Simulation summary

| crystal | system | method | remark | C_Q(⁷¹Ga) [MHz] | asymmetry parameter η of the electric field gradient tensor |
|---|---|---|---|---|---|
| non-crystalline InGaZnO4 | Ga atom (bonded to 5 O; 3.43 Å from the defect) at an O vacancy (charge 0; the missing O was bonded to 1 In, 1 Ga and 1 Zn; nearest metals In at 1.6 Å, Ga at 1.6 Å, Zn at 2.7 Å, Zn at 3.1 Å and Ga at 3.4 Å) | r2SCAN | such values missed their lab check; a learned potential made the glass; the sign means little, as η is near 1 | 10.6 | 0.92 |